DFT results

* Mg-Ti-Zn compound MgTi₃Zn₄ (Pmmm): r2SCAN total magnetic moment per atom 0.00 Bohr magnetons per atom
* Zr-Rh-Cu compound Zr₆RhCu₅ (Cmmm): r2SCAN total magnetic moment per atom 0.22 Bohr magnetons per atom
* Ni-Pt compound NiPt₄ (I4/m): r2SCAN total magnetic moment per atom 0.50 Bohr magnetons per atom
* TlAcMn2O6 (Imm2): r2SCAN+U total magnetic moment per atom 0.76 Bohr magnetons per atom
* cesium palladium plutonium sulfide CsPdPu₂S₄ (Cmcm): r2SCAN total magnetic moment per atom 1.13 Bohr magnetons per atom
* Ni-Pt compound Ni₂Pt (I4₁/amd): r2SCAN total magnetic moment per atom 0.70 Bohr magnetons per atom
* C₂₈H₃₂Br₂CuN₈O₂ (P1̄): r2SCAN+rVV10 total magnetic moment per atom 0.01 Bohr magnetons per atom
* CaFe2O2(PO4)2 (Fddd): r2SCAN+U total magnetic moment per atom 0.53 Bohr magnetons per atom
* BaAg2F6 (P-31m): r2SCAN total magnetic moment per atom 0.22 Bohr magnetons per atom
* O₆Si₂VZn (C2/c): r2SCAN+U total magnetic moment per atom 0.00 Bohr magnetons per atom
* calcium bismuth chromium oxide Ca₂BiCrO₆ (Cmc2₁): r2SCAN+U total magnetic moment per atom 0.10 Bohr magnetons per atom
* TlSr4Fe2O9 (Fmm2): r2SCAN+U total magnetic moment per atom 0.00 Bohr magnetons per atom
* N₂PuTeZr (P2₁/m): r2SCAN total magnetic moment per atom 0.80 Bohr magnetons per atom
* Ti-Ag-In compound Ti₂AgIn₄ (I4/mmm): r2SCAN total magnetic moment per atom 0.00 Bohr magnetons per atom
* copper aluminum oxide CuAl₂O₄ (Cm): r2SCAN+U total magnetic moment per atom 0.04 Bohr magnetons per atom
* rubidium osmium oxide Rb₃OsO₅ (Cmcm): r2SCAN total magnetic moment per atom 0.00 Bohr magnetons per atom